First-principles data

r²SCAN+rVV10 predicts that a wurtzite ZnO(0001) film sandwiched between Si-terminated NiSi₂(111) electrodes under short-circuit conditions (8 cation planes thick, fluorite-type NiSi2 strained to fit the film, abrupt single-domain model, planes counted from the interface that the polarization points away from) (remark: not checked against measurements) has a mean Bader charge per cation in cation plane 7 of 1.27 e and a mean Bader charge per cation in cation plane 8 of 1.06 e.

RPBE//rev-vdW-DF2 predicts that the reaction SiH2Cl2* → SiHCl2* + H* on Ni/Si-terminated NiSi(111) precovered with 1.9 acac per nm² (1.54 nm² cell, acac: acetylacetonate) (remark: the reactant is unbound in this method, so this means little) has a reaction barrier measured from the adsorbed reactant of 0.04 eV.

ωB97M-V//ωB97X-D3(BJ) predicts that the gas-phase dissociative electron attachment e⁻ + SiCl2(OSiMe3) → SiCl2 + OSiMe3⁻ (remark: not checked against measurements) has a thermodynamic threshold energy at 0 K of 0.82 eV.

r²SCAN+rVV10//rev-vdW-DF2 predicts that SiHF₂* dissociation into SiHF* and F* on the Si-terminated C49-TiSi₂(021) surface (a < c < b) (remark: the same calculation in rev-vdW-DF2 missed its lab check) has a reaction barrier measured from the adsorbed reactant of 0.87 eV.

DFT-r2SCAN predicts that an O atom (neighbours Ga at 1.91 Å (which has 5 O), In at 2.10 Å (5 O), In at 2.17 Å (6 O); 2.4 Å from the defect) at an O vacancy holding one H (charge +1; as H on metal; the missing O was bonded to 1 In and 3 Ga; nearest metals Ga at 2.0 Å, Ga at 2.3 Å, Ga at 2.4 Å, In at 2.5 Å and Ga at 3.7 Å) in InGaZnO₄ (amorphous) (remark: not checked against measurements; a learned potential made the glass; without the cell's charged background, about 0.2 eV higher per unit of positive charge; with the core hole its sign may differ) has an initial-state chemical shift of the O 1s binding energy from its mean in the defect-free film of -0.16 eV and an O 1s binding energy shift in the initial-state approximation, relative to the same atom without the defect of 0.46 eV.

HSE06 on r²SCAN geometries gives an H atom (of a hydroxyl; nearest O at 0.976 and 2.03 Å; its O has Zn at 2.09 Å (which has 4 O), Zn at 2.13 Å (5 O), In at 2.19 Å (6 O)) at interstitial H (charge -1; as a hydroxyl; nearest metals Zn at 2.3 Å, Zn at 2.5 Å, Zn at 2.6 Å, In at 2.7 Å and Zn at 3.0 Å) in amorphous indium zinc oxide with an atomic In:Zn ratio of 1:3 (remark: such values missed their lab check, which had only other elements; a learned potential made the glass; it may ionize in a larger cell; metals trap two of the electrons, and in HSE06 such forms are almost never as stable as charge +1) a nuclear quadrupole coupling constant C_Q of ²H of 0.270 MHz and a quadrupolar asymmetry of 0.04.

DFT-PBEsol predicts that Cu in place of Mo at the MoSi₂(110) (tetragonal) / TiN(111) (Ti-terminated) coincidence interface (1 solute per 0.71 nm², 4:9 surface unit cell match, twist angle 0.1°, TiN strain 0.9% and 0.6%) (remark: the same calculation in r2SCAN missed its lab check; an idealized interface, with no sites tried inside the TiN; the conductor would break within itself first) has a Rice-Wang strengthening energy per solute atom (positive = strengthening, negative = embrittling), solute remaining on the MoSi₂ surface of -0.74 eV.

rev-vdW-DF2 gives the reaction SiH2(CH3)2* → SiH(CH3)2* + H* on Cu(111) a dTS(Si-H), breaking bond of 1.96 Å, an absolute value of the transition-state imaginary frequency, frozen slab of 468 cm^-1, a Bader charge on the adsorbate in the transition state (net) of -0.01 e and an E_ZPE(TS) − E_ZPE(IS) of -0.07 eV.

B2GP-PLYP-D3(BJ)//ωB97X-D3(BJ) predicts that gaseous GaClI2 (name: chlorodiiodogallium) (remark: not checked against measurements; probably a little low, as the bonds to iodine come out too short) has an EA (vertical) of 0.73 eV and a vertical detachment energy of the anion of 2.97 eV.

ωB97M-V//ωB97X-D3(BJ) gives gaseous W(SiMe3)F5 (name: pentafluoro(trimethylsilyl)tungsten) a W 5d weight in the excess-electron MO of the relaxed anion of 72 %, a F 2p weight in the excess-electron MO of the relaxed anion of 22 %, an added-electron orbital character not attributable to occupied free-atom shells (geometry-optimized anion) of 5 % and a √⟨r²⟩ of the excess-electron orbital at the anion's equilibrium structure of 1.4 Å.

ωB97M(2)//PBE0-D3(BJ) gives the gas-phase reaction SiH(NMe2)3 + HF → SiF(NMe2)3 + H2 a reaction enthalpy at 298 K of -151.6 kJ mol⁻¹.

scalar-relativistic r²SCAN predicts that an isolated pair of neutral P and Pd atoms (lowest electronic state found, spin-unrestricted) has a ⟨S**2⟩ at r = 0.6 Å of 0.76, a ⟨S**2⟩ at r = 0.7 Å of 0.76, a ⟨S**2⟩ at r = 0.8 Å of 0.76, a ⟨S**2⟩ at r = 0.9 Å of 3.76, a ⟨S**2⟩ at r = 1 Å of 3.76 and a ⟨S**2⟩ at r = 1.1 Å of 3.76.

r²SCAN + T-matrix and Boltzmann transport predicts that a boron-on-zinc substitution in wurtzite zinc oxide (q = +1, w/o free-carrier scattering, directional avg.) (remark: this method missed its lab check on dopants that give free carriers; the defect's scattering is probably a little low) has a phonon thermal conductivity at 300 K and a defect density of 1 × 10¹⁷ cm⁻³ of 48.1 W m-1 K-1, a lattice thermal conductivity at 300 K for a defect concentration of 1 × 10¹⁸ cm⁻³ of 47.9 W m-1 K-1, a phononic thermal conductivity at 300 K with 1 × 10¹⁹ defects per cubic centimetre of 46.1 W m-1 K-1, a lattice thermal conductivity at 300 K for a defect concentration of 1 × 10²⁰ cm⁻³ of 35.4 W m-1 K-1 and a lattice thermal conductivity at 300 K for a defect concentration of 1 × 10²¹ cm⁻³ of 14.9 W m-1 K-1.

PBEsol on rescaled r²SCAN geometries predicts that a free-standing (111) nanofilm (thickness 1.84 nm) of aluminum (Fm-3m, #225) (8 ML thick) has a density of states at the Fermi level of 0.399 states/(eV atom).

r²SCAN ΔSCF gives a hydroxyl's O at interstitial H (charge +1) in non-crystalline In–Ga–Zn oxide with [In]:[Ga]:[Zn] = 1:1:4 (remark: a learned potential made the glass; some sites include a lasting rearrangement of the glass) a 1-standard-deviation spread of the O 1s XPS chemical shift over 15 sites of 0.48 eV.

DFT-PBEsol predicts that the band of the Al-O stretch of OH bonded to two Al (mixed with the motion of the slab's own bonds; one mode per cell) at the reacting site after the step O-H* + SiMe3Cl → O-SiMe3* + HCl on hydroxylated (0001) surface of α-Al₂O₃ at a bridging OH coverage of 15.3 nm⁻² (1.4 nm² per periodic cell) (remark: not checked against measurements; the product may have lower forms; less sure, as it couples to atoms that were held; rough, from few k-points) has an integrated IR absorption intensity per cell, summed over both in-plane polarisations of 270 km/mol.

LAK on r²SCAN geometries gives a Ga atom (bonded to 4 O at 1.81 to 1.90 Å) in non-crystalline In–Ga–Zn oxide with [In]:[Ga]:[Zn] = 2:2:1 (quenched, defect-free, sample ID 5) (remark: such values missed their lab check; a learned potential made the glass; the sign means little, as η is near 1) a ⁷¹Ga NMR quadrupolar coupling parameter C_Q of 22.0 MHz.

DD-RSH-CAM gives a fluorine-on-nitrogen substitution in silicon carbodiimide nitride (Aea2, #41) (Wyckoff 8b site, 1-fold coordinated by C, mean neighbour distance 1.21 Å) (remark: a further charge may be stable) a minimum stable charge state of 0.00 e.

PBEsol ΔSCF on r²SCAN+rVV10 geometries gives a C atom (in C2H6Pt; bonded to 3 H and Pt; one of 2 alike) of reacted Pt(MeCp)Me3 (split into C8H13Pt (on Si) and CH3 (on Si)) on bare Si(100), with buckled dimers (p(2×2)) (coverage 0.85 per nm²) (remark: not checked against measurements; other products may be lower) a core-level C 1s binding-energy shift (relative to C bonded to 3 H and Pt in gaseous Pt(MeCp)Me3) of -0.64 eV.

r²SCAN-D4/SMD//B3LYP-D4 gives the Si–C cleavage reaction Si(OSiH₃)₃–CH₃ + H2O in aqueous solution (ethylenediamine-assisted, cluster model of low-k OSG) (with 3 extra explicit water molecules and 1 M etchant, via an associative route) (remark: this method missed its lab check) a complexation free energy at 25 °C (reactant complex minus separated reactants) of 30.9 kJ mol⁻¹, a Gibbs energy of activation for TS1 measured from the separated reactants (Si-O formation and H transfer, 25 °C) of 69.5 kJ mol⁻¹, a ΔGIM relative to the sum of the isolated reactants (adduct intermediate, T = 25 °C) of 48.7 kJ mol⁻¹, a Gibbs free energy change ΔG on going from the separated reactants to the second TS (Si–C scission and hydrogen transfer) at 25 °C of 147.4 kJ mol⁻¹ and a Gibbs energy ΔG of the post-reactive complex relative to the reactants at infinite separation (25 °C) of -81.8 kJ mol⁻¹.

r²SCAN+rVV10 predicts that one O2 molecule on free-standing graphene with a six-atom hole (one ring) whose 6 rim atoms are replaced by N (at the transition state for passing through) has a pore dilation (average lateral displacement of the closest sheet atoms away from the guest species) of 0.01 Å, a displacement of the most displaced sheet atom of 0.01 Å, a membrane deformation energy of 0.00 eV and a total magnetic moment of 2 μ_B.

B2GP-PLYP-D3(BJ)//ωB97X-D3(BJ) gives the gas-phase dissociative ionization e⁻ + RuCpEt(CO) → RuCpEt⁺ + CO + 2 e⁻ (remark: not checked against measurements) a thermodynamic threshold energy at 0 K of 9.02 eV.

RPBE on r²SCAN geometries predicts that aluminum diffusion via vacancies in dimolybdenum nitride (I4₁/amd, #141) (Mo-site substitutional–vacancy pair, vacancy also on the Mo site) (remark: the same calculation in r2SCAN missed its lab check; the host's order may not be its lowest; the perfect host can distort, which makes this less sure; the ideal crystal is unstable in this method; may not be converged with the cell's size) has a Q at fixed vacancy concentration of 2.61 eV.

LC-ωPBE-D3(BJ)/SMD//B3LYP-D4 gives the attack of H₂SO₄(aq) that breaks the Si–N bond of Si(NH₂)₃-NHSiH₃ (a cluster representing silicon nitride) (explicit solvation by 3 extra waters, 1 molar etchant in preassociated form, associative channel) (remark: this method missed its lab check; the change with temperature is unreliable; probably overstates the barrier, as another protonated group would leave first; ωB97M-V's Si-N barriers are far below those from measured etch rates) a log₁₀(k_TST/s⁻¹) per bond (80 °C, [preassociated etchant] = 1 M) of 3.6 and a log₁₀(k_TST/s⁻¹) per bond (160 °C, [preassociated etchant] = 1 M) of 5.4.